When trigonal In2AlGaSSe3 (P3m1, #156) is calculated with B3LYP (remark: doubtful: it includes the strain energy of another functional's geometry), the enthalpy of mixing ΔH_mix from the P3m1 end members In2Ga2SSe3 and In2Al2SSe3 is -9.032 meV/atom.